Calculated properties

| Formula | Symmetry | System | Method | Remark | Result | measured |
|---|---|---|---|---|---|---|
| CrMoN2 | Pmm2 | -0.5% biaxial strain in the (001) plane | vdW-DF-cx | - | density of states within about 0.2 eV of the Fermi level 0.613 states/eV per atom; mean Fermi velocity 3.580 10⁵ m/s; energy relative to the unstrained cell 1.209 meV/atom; mean in-plane stress, positive in tension -4.358 GPa | - |
| Sr2FeSb2O6 | I4/mmm, no. 139 | - | r2SCAN | - | calculated gap between filled and empty bands at the mesh's k-points, which can be wider than the band gap (0 if under 0.1 eV) 0.00 eV | - |
| ScAlN2 | P3m1 | at 8 GPa | PBE | without LO-TO splitting | highest zone-center phonon frequency 687 cm-1 | - |
| WMoSe2Te2 | P-6m2 | - | rev-vdW-DF2 | - | volume 22.9 Å³/atom | - |
| Mn2NiCu | R3m, no. 160 | - | r2SCAN+rVV10 | - | calculated band gap 0.00 eV | - |
| Ni4CuAl3 | P4/mmm, no. 123 | - | PET-OMat-S (machine-learned potential) | without LO-TO splitting | highest zone-center phonon frequency 391 cm-1 | - |
| SiSe2 | Ibam | on the lattice of SiS2 | RPBE | - | calculated band gap 1.14 eV | unstrained SiSe2 (phase not stated): band gap 2.4 eV |
| V3Co20B6 | Fm-3m | - | PBE | - | calculated gap between filled and empty bands at the mesh's k-points, which can be wider than the band gap (0 if under 0.1 eV) 0.00 eV | - |
| PdAgAuIn | P3m1, no. 156 | - | r2SCAN | doubtful: it includes the strain energy of another functional's geometry | formation energy -0.14 eV/atom | - |
| NaInF4 | R-3m, no. 166 | - | PET-MAD-S 1.6 (machine-learned potential) | - | volume 12.7 Å³/atom | - |
| ZrTaC2 | P4/mmm | - | optB86b-vdW | - | bulk modulus 280 GPa | - |
| In5AlP3As3 | P3m1 | - | PET-OMAD-S (machine-learned potential) | - | formation energy -0.23 eV/atom | - |
| anatase (TiO2) | - | -3% biaxial strain in the (110) plane, other dimensions held | PBEsol | - | mean electron effective mass 0.51 m_e | unstrained TiO2 (anatase, I41/amd): electron mass 1 m_e (single crystal) |
| AlPSe3 | R-3, no. 148 | on the lattice of FePSe3 | LDA | - | calculated band gap 0.00 eV | - |
| MnCoSb4 | P2/m | - | PBE | - | net magnetic moment 0.31 μB/atom | - |
| AuSn | R-3m, no. 166 | - | r2SCAN | - | calculated band gap 0.00 eV | AuSn (B8_1, P63/mmc): band gap 0 eV (a metal, no gap) |
| LiCu3Cr2F12 | Cmmm, no. 65 | - | PBE+U | - | volume 12.3 Å³/atom | - |
| PbSi2N4 | Cc | - | GFN1-xTB (tight binding) | - | calculated smallest direct gap 1.639 eV | - |
| InAl3As4 | P2/m, no. 10 | at 7.5 GPa | r2SCAN | - | lattice constant a 6.038 Å; lattice constant b 3.699 Å; lattice constant c 6.471 Å; density 5.693 g/cm³; mean distance to the nearest neighbour 2.565 Å; shortest distance from As to its first shell of neighbours 2.506 Å | - |
| GeSi3C6 | Cm | - | CHGNet 0.3.0 (machine-learned potential) | doubtful: it relaxed to a cell whose proportions differ from the given one's by over 8% | volume 9.6 Å³/atom | - |
| TaNbN | P4/nmm, no. 129 | - | r2SCAN | - | density of states within about 0.2 eV of the Fermi level 0.546 states/eV per atom | - |
| MgZn3S4 | P3m1, no. 156 | -1.5% biaxial strain in the (0001) plane | PBE | - | volume 20.9 Å³/atom | - |
| B8 MgTe | - | +2% biaxial strain in the (10-10) plane | PBEsol | - | mean electron effective mass 0.28 m_e | - |
| ScSb3Se2Te4 | Pm | - | PBE+D3(BJ) | - | formation energy -0.49 eV/atom | - |